DFT results

| Crystal | Space group | Case | Method | Remark | CBM depth below vacuum [eV] |
|---|---|---|---|---|---|
| BiSbTe3 | - | sheet | PBE+D3(BJ) | doubtful | 3.48 |
| MgCdS2 | P3m1, no. 156 | (11-20) surface, film 6.1 angstroms in thickness | HSE06@PBE | - | 3.36 |